First-principles data

At the r2SCAN+rVV10 level, the etch step NF3(g) → F (on 3 Mo) + NF2 (on 1 Mo) (NF3 breaking its N-F bond) on clean Mo(110) (cell area 1.12 nm²) shows a ZPE correction to the activation energy from the adsorbed state of -0.04 eV, a zero-point energy correction to the transition-state energy, relative to the separated reactants of -0.05 eV, a zero-point energy correction to the pre-reaction adsorption energy of -0.01 eV and a reaction ZPE change, ΔZPE_rxn (product minus separated reactants) of -0.02 eV.